{"formula": "interstitial H near the interface of SiO2 on the polar faces of GaN", "case": "1.8 Å into the amorphous SiO2 from interface 1, the Ga face, (0001), of GaN against SiO2, bonded to 1 O at charge +1, bonded to 1 Si at charge -1", "xc": "HSE06", "remark": "one site in one model; includes a wider rearrangement of the stack; its depth differs with its charge; this method missed its lab check; includes rebonding", "configuration-coordinate difference ΔQ between the +1 and -1 charge states [amu^½ Å]": 15.7}
{"formula": "HfZrO₄", "sg": "Pc", "case": "interstitial H atom adjacent to W on the Hf site, spin magnetic moments of 1 and 2 μB in charge states +2 and +1, respectively, metastable in charge state +2", "xc": "HISS", "remark": "the pair isn't bound at some charges", "configuration-coordinate difference ΔQ between the q = +2 and q = +1 equilibrium geometries [amu^½ Å]": 1.34, "peak atomic displacement for the +2/+1 charge-state pair [Å]": 0.09}
{"formula": "C", "sg": "Fd-3m", "case": "W on C's site, net spin 2 μB at charge 0 and 1 μB at charge -1", "xc": "HSE06", "configuration-coordinate difference ΔQ between the q = 0 and q = -1 equilibrium geometries [amu^½ Å]": 0.19, "peak atomic displacement for the 0/-1 charge-state pair [Å]": 0.01}
{"formula": "arsenic vacancy near the interface of (110)-oriented GaAs with HfO₂", "case": "at 7.1 Å into GaAs off interface 1, the GaAs (110) upper face bordering HfO₂, with bonds to 4 Ga", "xc": "HSE06", "remark": "one site in one model; this method missed its lab check; includes rebonding", "configuration-coordinate difference ΔQ between the +1 and -1 charge states [amu^½ Å]": 16.9}
{"formula": "β-Si₃N₄", "case": "interstitial H atom adjacent to a N vacancy, 3-coordinate N site, mean N–Si bond length 1.74 Å, spin-only moments 1 μB (charge -1) and 0 μB (charge -2), charge -1 in a higher-lying local minimum", "xc": "HISS", "remark": "one charge is never the lowest (negative U)", "configuration-coordinate difference ΔQ between the q = -1 and q = -2 equilibrium geometries [amu^½ Å]": 1.78, "peak atomic displacement for the -1/-2 charge-state pair [Å]": 0.26}
{"formula": "rutile (TiO₂)", "case": "Tc on the Ti site, spin magnetic moments of 1 and 2 μB in charge states +2 and +1, respectively", "xc": "HISS", "remark": "depends on the cell's size", "configuration-coordinate difference ΔQ between the q = +2 and q = +1 equilibrium geometries [amu^½ Å]": 2.25, "peak atomic displacement for the +2/+1 charge-state pair [Å]": 0.12}
{"formula": "tetragonal GeO₂", "case": "Mo on the Ge site, spin magnetic moments of 0 and 1 μB in charge states +2 and +1, respectively", "xc": "r2SCAN", "configuration-coordinate difference ΔQ between the q = +2 and q = +1 equilibrium geometries [amu^½ Å]": 1.95, "peak atomic displacement for the +2/+1 charge-state pair [Å]": 0.12}
{"formula": "diamond cubic Si", "sg": "Fd3̄m", "case": "interstitial O atom adjacent to a substitutional S atom, spin magnetic moments of 0 and 1 μB in charge states +2 and +1, respectively", "xc": "DD-r²SCAN", "configuration-coordinate difference ΔQ between the q = +2 and q = +1 equilibrium geometries [amu^½ Å]": 2.48, "peak atomic displacement for the +2/+1 charge-state pair [Å]": 0.25}
{"formula": "Zn-on-Hf substitutional defect near the amorphous HfO₂/amorphous InGaZn₄O₇ heterointerface", "case": "interface 1, depth 2.5 Å into a-HfO₂, 7 oxygen neighbors", "xc": "HSE06", "remark": "one site in one model; a metastable level; this method missed its lab check; includes rebonding", "configuration-coordinate difference ΔQ between the 0 and -1 charge states [amu^½ Å]": 19.2}
{"formula": "cubic Sc₂O₃", "case": "F on the O site, spin magnetic moments of 0 and 1 μB in charge states +1 and 0, respectively", "xc": "r2SCAN", "configuration-coordinate difference ΔQ between the q = +1 and q = 0 equilibrium geometries [amu^½ Å]": 2.02, "peak atomic displacement for the +1/0 charge-state pair [Å]": 0.17}
{"formula": "4H-SiC", "case": "interstitial F atom adjacent to F on the C site, C(k) site, total magnetization 1 μ_B (q = +1) and 0 μ_B (q = 0)", "xc": "r2SCAN", "configuration-coordinate difference ΔQ between the q = +1 and q = 0 equilibrium geometries [amu^½ Å]": 0.40, "peak atomic displacement for the +1/0 charge-state pair [Å]": 0.03}
{"formula": "an O vacancy near the interface of amorphous La2O3 on amorphous SiO2", "case": "6.0 Å into the amorphous SiO2 from interface 1, at a site bonded to 2 Si", "xc": "HSE06", "remark": "one site in one model; one charge is only metastable; this method missed its lab check; includes rebonding", "configuration-coordinate difference ΔQ between the 0 and -2 charge states [amu^½ Å]": 15.0}